Computed values

Q: What does r²SCAN give for orthorhombic InY2Zn5 (Cmcm)?
A: The average atomic basin volume of yttrium from Bader analysis is 16.9 Å^3, the average atomic basin volume of zinc from Bader analysis is 18.4 Å^3 and the average atomic basin volume of indium from Bader analysis is 30.4 Å^3.

Task: estimate the r²SCAN result for orthorhombic As2PZr3 (Immm).
Answer: ΔHf -1.4 eV per atom

Q: What does r²SCAN give for orthorhombic EuO3Rh (Pnma)?
A: The distance to the convex hull is 0.0 meV/atom, the E_coh is 5.33 eV per atom and the ρ is 8.48 g/cm^3.

Q: What does r2SCAN+U+rVV10 give for trigonal Br6CaMnPb (P-31c)?
A: The in-plane (ab) electron effective mass is 0.86 m0 and the electron effective mass along [001] is 0.61 m0.

Q: What does r²SCAN give for orthorhombic CFe2LaSi (Cmcm)?
A: The ΔHf is -0.3 eV per atom.

Task: estimate the r²SCAN result for tetragonal As2CuPtSr (P4/nmm).
Answer: ωp 3.89 eV, Fermi-surface rms average of vF 6.80 ×10⁵ m/s, product of resistivity and mean free path 23.0 ×10⁻¹⁶ Ω m², ħω_p,min 2.48 eV, plasma frequency along the direction where it is highest 4.43 eV and resistivity–mean free path product along the best axis 18.3 ×10⁻¹⁶ Ω m²

Q: What does r²SCAN give for Mg2HfZr4 (Cmmm)?
A: The ωp is 3.43 eV, the Fermi-surface rms average of vF is 3.19 ×10⁵ m/s, the product of resistivity and mean free path is 15.7 ×10⁻¹⁶ Ω m², the ħω_p,min is 2.28 eV, the plasma frequency along the direction where it is highest is 4.00 eV and the resistivity–mean free path product along the best axis is 11.7 ×10⁻¹⁶ Ω m².

Task: estimate the r²SCAN result for monoclinic Ge2Pd5 (C2/c).
Answer: average Pd Bader charge -0.20 e and average Ge Bader charge 0.50 e

Q: What does r²SCAN give for monoclinic K2Re3S6 (C2/c)?
A: The distance to the convex hull is 0.0 meV/atom, the E_coh is 4.77 eV per atom, the ρ is 5.71 g/cm^3 and the formation energy with SOC is -0.923 eV per atom.

Q: What does r²SCAN give for tetragonal AcCd2NaO4 (I4/mmm)?
A: The average atomic basin volume of sodium from Bader analysis is 7.7 Å^3, the average atomic basin volume of cadmium from Bader analysis is 15.6 Å^3, the average atomic basin volume of actinium from Bader analysis is 20.2 Å^3 and the average atomic basin volume of oxygen from Bader analysis is 14.5 Å^3.

Q: What does HSE give for trigonal Cu2F9HgRb3 (P-3m1)?
A: The computed electronic band gap is 3.0 eV.

Q: What does r²SCAN give for Ba8SrAu4 (C2/m)?
A: The ωp is 1.68 eV, the Fermi-surface rms average of vF is 2.61 ×10⁵ m/s, the product of resistivity and mean free path is 49.1 ×10⁻¹⁶ Ω m², the ħω_p,min is 1.58 eV, the plasma frequency along the direction where it is highest is 1.86 eV and the resistivity–mean free path product along the best axis is 41.8 ×10⁻¹⁶ Ω m².

Q: What does r2SCAN shifted to the HSE06 gap give for CsRbGa2As2O7 (Imm2)?
A: The refractive index along the a axis at 589 nm is 1.74, the refractive index for 589 nm light polarised parallel to the b-axis is 1.70 and the real part of the refractive index for E ∥ c at 589 nm is 1.75.

Q: What does r2SCAN+U give for Co6OF11 (P1)?
A: The Curie–Weiss θ is -167 K and the energy width of the spin-wave spectrum is 41 meV.

Q: What does r2SCAN+rVV10 give for orthorhombic Cl7Li3Pb2 (Cmc21)?
A: The minimum Li–Cl interatomic distance is 2.31 Å and the minimum Pb–Cl interatomic distance is 2.79 Å.

Task: estimate the r2SCAN+rVV10 result for triclinic C9H16B9CoP2 (P-1).
Answer: hole effective mass mh* at 3° from [001] 4.5 m0, hole effective mass at 4° from the a axis 13 m0 and mh* (4° from b*) 24 m0

Q: What does r2SCAN+rVV10 give for triclinic C15H18N2 (P-1)?
A: The C11 is 21.1 GPa, the C12 is 6.1 GPa, the C13 is 5.3 GPa, the C22 is 23.0 GPa, the C23 is 10.0 GPa and the C33 is 22.7 GPa.

Task: estimate the r2SCAN+U result for trigonal CoF9Rb3Zn2 (P-3m1).
Answer: magnetic moment 0.0 μ_B/atom

Q: What does r²SCAN give for the 119Sn Mössbauer effect in monoclinic PdSn2Sr2 (C2/m)?
A: The mean isomer shift δ with respect to CaSnO3 or SnO2 is 1.99 mm/s.

Task: estimate the r²SCAN result for Ag14ZnIn (Amm2).
Answer: DOS at EF 0.31 per eV per atom

Task: estimate the r2SCAN+rVV10 shifted to the HSE06 gap result for C16H12N8S2 (P-1).
Answer: computed offset of the absorption onset above the band gap 0.04 eV, optical absorption edge at 10 μm⁻¹ (direct transitions only) 2.82 eV, absorption coefficient at 589 nm from direct transitions 0.00 per μm and photovoltaic efficiency limit of a 0.5 μm film from direct optical transitions 4.3 %

Q: What does r²SCAN give for monoclinic Ca8InPt2 (C2/m)?
A: The ε1 at 633 nm is -7.8 and the ε″(633 nm) is 11.

Q: What does r²SCAN give for orthorhombic CuF6FrTl (Imma)?
A: The mh* along c is 1.8 m0 and the hole mass along the b-axis is 2.6 m0.

Task: estimate the r2SCAN+rVV10 result for MgMnGa4Se8 (C2).
Answer: dE_g/dP 74.4 meV/GPa, computed volume deformation potential of the band gap aV -3.05 eV, computed direct-gap volume deformation potential aV -3.06 eV, d ln μ/d ln V of the magnetic moment μ 0.05 and hydrostatic bulk modulus 40.9 GPa